First-principles data

According to HISS, Y on Hf's site in monoclinic HfO2 (space group P21/c) (net spin 2 μB at charge +1 and 1 μB at charge 0) (remark: the same atoms are lower as another defect) has a configuration-coordinate difference ΔQ between the q = +1 and q = 0 equilibrium geometries of 3.70 amu^½ Å and a maximum atomic displacement between charge states +1 and 0 of 0.18 Å.